DFT results

At the r²SCAN + Landauer transport level, the asymmetric 50.1° grain boundary (2 -3 0)/(-2 8 -7) (Σ39) in fcc Al (remark: this method missed its lab check; a lower structure may exist) shows a RA product of 0.421 fΩ m², an electron reflection coefficient R (mean), (2 -3 0) side incidence of 36.5 %, an electron reflection coefficient R (mean), (-2 8 -7) side incidence of 36.7 % and a ballistic Landauer conductance per unit area of 0.8707 ×10¹⁵ S/m².
At the r²SCAN + Landauer transport level, the fcc-Cu(111)/melt-quenched-Ta3SiN2/fcc-Cu(111) stack with a barrier of about 10 Å (lowest-energy structure out of 3 small models, stacking bottom to top, close-packed rows parallel, leads twin-related to each other) (remark: this method missed its lab check on sharp joins of pure metals; a learned potential made the glass) shows a RA product of 2.60 fΩ m², an average electron reflection coefficient of 74.4 % and a ballistic Landauer conductance per unit area of 0.2858 ×10¹⁵ S/m².
According to LAK + Landauer transport, the C54 TiSi2(001) / fcc Rh(111) junction (listed from the bottom up, matched at 1:3 surface cells, strained by up to 1.3%, close-packed rows parallel, with a the shortest axis and c the longest) (remark: the same calculation in r2SCAN missed its lab check on sharp joins of pure metals; an idealized interface) has a RA product of 1.37 fΩ m², a mean electron reflectivity (incidence from the lower TiSi2) of 27.4 %, a mean electron reflectivity seen from the upper Rh of 82.0 % and a ballistic Landauer conductance per unit area of 0.4002 ×10¹⁵ S/m².
At the PBEsol + Landauer transport level, the Mo(110)/TiN/Mo(110) heterostructure with bcc Mo and a melt-and-quench TiN layer of about 10 Å (energetically most favorable of 3 small supercell samples, bottom-to-top layer order, in-plane alignment with close-packed rows parallel) (remark: the same calculation in r2SCAN missed its lab check on sharp joins of pure metals; a learned potential made the glass; the film has reacted with the leads; its magnetic state is unsure) shows a RA product of 3.78 fΩ m², an average electron reflection coefficient of 81.9 % and a ballistic Landauer conductance per unit area of 0.2165 ×10¹⁵ S/m².
At the PBEsol+SOC + Landauer transport level, the Σ57 (558)[1-10] symmetric tilt grain boundary in bcc Ta (remark: the same calculation in r2SCAN missed its lab check; may depend on the cell's size) shows a RA product of 0.563 fΩ m², an average electron reflection coefficient of 49.8 % and a ballistic Landauer conductance per unit area of 0.8835 ×10¹⁵ S/m².
According to LAK + Landauer transport, the Σ79 (10 7 3)[-111] symmetric tilt grain boundary in bcc W (remark: the same calculation in r2SCAN missed its lab check) has a RA product of 1.56 fΩ m², an average electron reflection coefficient of 53.0 % and a ballistic Landauer conductance per unit area of 0.3394 ×10¹⁵ S/m².
According to LAK + Landauer transport, the fcc-Ir(111)/melt-quenched-Ta3SiN2/fcc-Ir(111) stack with a barrier of about 10 Å (energy minimum of 3 small configurations, bottom-up stacking, close-packed rows parallel, lead orientations aligned) (remark: the same calculation in r2SCAN missed its lab check on sharp joins of pure metals; a learned potential made the glass) has a RA product of 4.94 fΩ m², an average electron reflection coefficient of 90.2 % and a ballistic Landauer conductance per unit area of 0.1827 ×10¹⁵ S/m².
According to LAK + Landauer transport, the Si-terminated fluorite NiSi2(111) / 7 atomic planes of Ta-terminated rock-salt TaN(111) / Si-terminated fluorite NiSi2(111) junction (layers given from bottom to top, coincidence supercell of 3:4:3 surface cells, strain ≤ 3%, close-packed directions rotated by 30° then 30° from one crystal to the next, both leads in the same orientation) (remark: the same calculation in r2SCAN missed its lab check on sharp joins of pure metals; an idealized interface) has a RA product of 5.44 fΩ m², an average electron reflection coefficient of 77.0 % and a ballistic Landauer conductance per unit area of 0.1415 ×10¹⁵ S/m².
According to PBEsol + Landauer transport, the Σ7 (321)[-111] symmetric tilt grain boundary in CsCl-type NiAl (remark: the same calculation in r2SCAN missed its lab check on pure metals' clean boundaries) has a RA product of 0.711 fΩ m², an average electron reflection coefficient of 42.7 % and a ballistic Landauer conductance per unit area of 0.6008 ×10¹⁵ S/m².
According to PBEsol + Landauer transport, the hcp Ru(0001) / Zr-terminated CrB-type ZrSi(010) junction (listed from the bottom up, matched at 15:7 surface cells, strained by up to 2.1%, each crystal's close-packed rows turned from the last one's by 5°) (remark: the same calculation in r2SCAN missed its lab check on sharp joins of pure metals; an idealized interface) has a RA product of 3.29 fΩ m², a mean electron reflection probability for incidence from the lower Ru of 88.1 %, a mean R for electrons entering the interface from the upper ZrSi of 41.6 % and a ballistic Landauer conductance per unit area of 0.1971 ×10¹⁵ S/m².
According to PBEsol + Landauer transport, the NiSi (103) twin boundary (MnP type) (remark: the same calculation in r2SCAN missed its lab check on pure metals' clean boundaries; a lower structure may exist) has a RA product of 2.11 fΩ m², an average electron reflection coefficient of 54.5 % and a ballistic Landauer conductance per unit area of 0.2583 ×10¹⁵ S/m².
According to LAK + Landauer transport, the asymmetric 44.4° grain boundary (1 -11 5)/(-1 -1 1) (Σ21) in CsCl-type IrAl (remark: the same calculation in r2SCAN missed its lab check on pure metals' clean boundaries; a form of nearly equal energy has another resistance; may not be converged) has a RA product of 8.19 fΩ m², an electron reflection coefficient R (mean), (1 -11 5) side incidence of 69.7 %, an electron reflection coefficient R (mean), (-1 -1 1) side incidence of 70.0 % and a ballistic Landauer conductance per unit area of 0.08525 ×10¹⁵ S/m².